Crystal; System; Functional; Remark; ETS − EIS without zero-point energy [eV]
O penetration into Pd(111); most weakly bound O adatom at a coverage of 15.1 atoms/nm² (9 per cell), the rest remaining adsorbed, from its most stable surface site to its most stable subsurface site within 2.15 Å of the surface; RPBE on rescaled rev-vdW-DF2 geometries; "not checked against measurements; metastable, as a structure with a displaced host atom lies over 1 eV lower; the highest saddle may be that of a move along the surface; the saddle leads to a state with a displaced host atom; not the effective barrier, as the route passes a lower minimum that would trap the atom"; 0.50
near-surface Cl out-diffusion in Mo(111); areal density 1.9 Cl nm⁻², outward hop from the lowest-energy site between 2.15 and 4.3 Å deep to the lowest-energy on-surface site; rev-vdW-DF2; "not checked against measurements; the saddle leads to a state with a displaced host atom; not the effective barrier, as the route passes a lower minimum that would trap the atom"; 0.39
diffusion of subsurface O toward the Si-terminated CoSi₂(111) surface; 10.1 O/nm² adlayer (5/cell), weakest-bound atom, 2.58–5.16 Å deep → subsurface ≤ 2.58 Å deep, most stable site of each range, rest on the surface; r2SCAN+rVV10 on rescaled rev-vdW-DF2 geometries; "not checked against measurements; the thin clean slab is slightly more stable with its upper planes slid; the layer reconstructs the surface, and other reconstructions may be lower; metastable, as a structure with a displaced host atom lies lower; the saddle leads to a state with a displaced host atom; not the effective barrier, as the route passes a lower minimum that would trap the atom"; 0.46
hydrogen ingress at the stepped (101̄5) face of ruthenium; 1.0 H atoms/nm², from the lowest-energy site within 2.15 Å below the surface to the lowest-energy site at a depth of 2.15–4.3 Å; rev-vdW-DF2; "not checked against measurements; not the effective barrier, as the route passes a lower minimum that would trap the atom"; 0.53